Ba₄Gd₂Co₂O₁₁ [Cm] / r2SCAN meta-GGA / highest magnetic moment on any atom: 6.77 μB / volume magnetization μ0M: 0.15 T
TlMnF₄ [C2/c] / r²SCAN+U fit to orders, Monte Carlo / TC (energy-mapping method): 36 K
Li₂Mg₇ [P3̄1m] / r2SCAN meta-GGA / ρ_calc: 1.58 g/cc / cohesive energy (E_coh): 1.71 eV per atom / density of states at the Fermi level: 0.331 per eV per atom
(H₃O)H₂SO₄(HSO₄)·H₂O [P1], no spin / r2SCAN meta-GGA / ρ_calc: 1.88 g/cc / cohesive energy (E_coh): 3.81 eV per atom
Zr₃Si₂ [P4/mbm] / r2SCAN meta-GGA / ρ_calc: 5.85 g/cc / E_compound − E_competing phases: -27 meV atom⁻¹ / cohesive energy (E_coh): 6.21 eV per atom / density of states at the Fermi level: 0.76 per eV per atom [lab value: density 5.88 g/cm³ (U3Si2 type)]
CaNi5 [P6/mmm] / r2SCAN meta-GGA / ρ_calc: 6.91 g/cc / E_compound − E_competing phases: 1 meV atom⁻¹ / cohesive energy (E_coh): 4.29 eV per atom / density of states at the Fermi level: 0.87 per eV per atom [lab value: density 6.5 g/cm³]
Sc3Be3Si2B [P-62m] / GGA-PBE / total magnetic moment per atom: 0.0 μB/atom
Ta₂WNiSe [P4/nmm] / r²SCAN+rVV10 / volume per atom: 17 Å3/atom